DFT results

Crystal & Space group & Method & Result \\
\hline
InGaAlP3 & Cc, monoclinic & PBE & mean electron mass 0.12 m_e \\
AlBiSc2O6 & R32, rhombohedral & AM05 & mean electron mass 0.91 m_e \\
BSbO4 & I4_1/amd, tetragonal & LDA & volume 9 Å³/atom \\
AlBN2 & P3m1 & LDA & hole mass (harmonic mean over directions) 0.857 m_e \\